Q: What does optB88-vdW//r2SCAN+rVV10 give for HfI4 adsorbed on a full inhibitor layer of butanal (bound by butanal → C4H7O* + ½ H2; 3.8 per nm²) on bare Ru(0001) (1.57 nm² cell) (remark: not checked against measurements; it binds more strongly between the inhibitors)?
A: The molecular adsorption energy (negative if bound) is -0.75 eV.

Task: estimate the r2SCAN+rVV10 result for (tert-butyl)phosphine adsorbed on amorphous Si2N2O with 1.7 NH2, 3.4 OH and 3.4 NH per nm² (1.18 nm² cell) (remark: not checked against measurements; one patch of a glass that a learned potential made; the slab has a lower form).
Answer: molecular adsorption energy (negative if bound) -0.54 eV

Task: estimate the rev-vdW-DF2//r2SCAN+rVV10 result for tetrakis(ethylmethylamido)hafnium adsorbed on a full inhibitor layer of butanethiol (bound by BuSH + OH* → C4H9S* + H2O; 3.3 per nm²), less one molecule per cell, on a-HfO2 (6.7 OH/nm²) (cell footprint 1.19 nm²) (remark: not checked against measurements; one patch of a glass that a learned potential made).
Answer: molecular adsorption energy (negative if bound) -1.02 eV

Task: estimate the optB88-vdW//r2SCAN+rVV10 result for (dimethylamino)trimethylsilane adsorbed on SiO2 (amorphous, 4.1 surface F per nm²) (cell footprint 1.45 nm²) (remark: not checked against measurements; one patch of a glass that a learned potential made; the slab has a lower form).
Answer: molecular adsorption energy (negative if bound) -0.90 eV

Q: What does r2SCAN+rVV10 give for bis(tert-butylimido)bis(dimethylamido)molybdenum adsorbed on bare W(110) (1.48 nm² cell)?
A: The molecular adsorption energy (negative if bound) is -5.57 eV.

Q: What does optB88-vdW//r2SCAN+rVV10 give for MoCl5 adsorbed on a full inhibitor layer of butanoic acid (bound by nPrCOOH → C4H7O* + O* + ½ H2; 3.9 per nm²) on clean molybdenum (110) surface (cell footprint 1.54 nm²) (remark: not checked against measurements; the adsorbed precursor is ionized, so this holds only at about one per cell)?
A: The molecular adsorption energy (negative if bound) is -1.27 eV.

Task: estimate the r2SCAN+rVV10 result for Mo(CO)6 adsorbed on a full inhibitor layer of pivalic acid (bound by tBuCOOH + OH* → C5H9O2* + H2O; 3.6 per nm²) on a-Al2O3 (7.2 OH/nm²) (cell footprint 1.11 nm²) (remark: not checked against measurements; one patch of a glass that a learned potential made; the slab has a lower form).
Answer: molecular adsorption energy (negative if bound) -0.37 eV

Q: What does r2SCAN+rVV10 give for tetrakis(dimethylamido)hafnium adsorbed on a full inhibitor layer of 1-octanethiol (bound by OctSH → C8H17S* + ½ H2; 6.1 per nm²) on clean copper (111) surface (cell footprint 1.48 nm²) (remark: not checked against measurements)?
A: The molecular adsorption energy (negative if bound) is -0.49 eV.

Q: What does rev-vdW-DF2//r2SCAN+rVV10 give for MoO2Cl2 adsorbed on a full inhibitor layer of butanethiol (bound by BuSH + OH* → C4H9S* + H2O; 5.2 per nm²), less one molecule per cell, on a-InGaZnO4 (6.9 OH/nm²) (cell footprint 1.16 nm²) (remark: not checked against measurements; one patch of a glass that a learned potential made; the slab has a lower form)?
A: The molecular adsorption energy (negative if bound) is -0.42 eV.

Q: What does rev-vdW-DF2//r2SCAN+rVV10 give for tricarbonyl(trimethylenemethane)ruthenium adsorbed on bare TiN(100) slab (cell footprint 1.16 nm²) (remark: not checked against measurements)?
A: The molecular adsorption energy (negative if bound) is -1.04 eV.

Task: estimate the optB88-vdW//r2SCAN+rVV10 result for tricarbonyl(trimethylenemethane)ruthenium adsorbed on a full inhibitor layer of trimethoxy(propyl)silane (bound by Si(nPr)(OMe)3 + H* → SiC5H13O2* + CH4O; 2.0 per nm²), less one molecule per cell, on amorphous WO3, OH coverage 4.1 nm⁻² (native WOx model) (cell footprint 1.46 nm²) (remark: not checked against measurements; one patch of a glass that a learned potential made).
Answer: molecular adsorption energy (negative if bound) -1.06 eV

Task: estimate the HSE06-D3(BJ)//r2SCAN+rVV10 result for tetrakis(ethylmethylamido)hafnium adsorbed on a full inhibitor layer of acetylacetone (enol) (bound by Hacac + NH2* → C5H7O2* + NH3; 3.4 per nm²) on a-Si3N4 surface bearing 4.3 NH2 groups and 4.3 NH groups per nm² (cell footprint 1.16 nm²) (remark: not checked against measurements; one patch of a glass that a learned potential made; the slab has a lower form).
Answer: molecular adsorption energy (negative if bound) -0.78 eV

Q: What does HSE06-D3(BJ)//r2SCAN+rVV10 give for dichlorobis(cyclopentadienyl)hafnium adsorbed on amorphous TiO2 with 4.1 OH per nm² (1.46 nm² cell) (remark: not checked against measurements; one patch of a glass that a learned potential made)?
A: The molecular adsorption energy (negative if bound) is -1.66 eV.

Q: What does HSE06-D3(BJ)//r2SCAN+rVV10 give for H2 adsorbed on wurtzite CoO(0001) with 5.7 bridging OH per nm² (a model of cobalt's native oxide), carrying the product of MoCl5 → MoCl4* + Cl* (cell footprint 1.40 nm²) (remark: not checked against measurements; the precursor's own reaction is doubtful)?
A: The molecular adsorption energy (negative if bound) is 0.12 eV.

Task: estimate the r2SCAN+rVV10 result for HfCl4 adsorbed on a full inhibitor layer of butanethiol (bound by BuSH + OH* → C4H9S* + H2O; 4.1 per nm²) on amorphous MoO3 slab with a surface OH density of 4.1 per nm², modeling the native oxide on molybdenum (cell footprint 1.46 nm²) (remark: not checked against measurements; includes a rearrangement of the surface; one patch of a glass that a learned potential made).
Answer: molecular adsorption energy (negative if bound) -0.56 eV

Q: What does rev-vdW-DF2//r2SCAN+rVV10 give for tetrakis(dimethylamido)hafnium adsorbed on a full inhibitor layer of acetylacetone (enol) (bound by Hacac → C5H7O2* + ½ H2; 2.7 per nm²) on clean cobalt (0001) surface (cell footprint 1.47 nm²) (remark: not checked against measurements)?
A: The molecular adsorption energy (negative if bound) is -0.62 eV.